According to PBE+D2, a freestanding sheet of ordered In₀.₅Ga₀.₅S (#156) (3 layers) (remark: doubtful) has an E_vac − E_CBM of 4.4 eV.